crystal; symmetry; case; functional; E_strained − E_unstrained [meV atom⁻¹]; average of the two in-plane principal stresses (tension taken as positive) [GPa]
ordered Ge₀.₂₅Si₀.₇₅; R3m; biaxially strained by +0.8% in the (0001) plane; PET-OMAD-S (machine-learned potential); 1.509; 1.449